magnesium boron nitride (P4/mmm, no. 123), +0.75% (100) biaxial strain | evGW@r2SCAN | calculated energy band gap 2.04 eV